First-principles data

Task: estimate the r2SCAN meta-GGA result for the (11-20) surface of ThTa3Ni2 (P6/mmm) (no spin).
Answer: surface energy σ 2.1 J/m2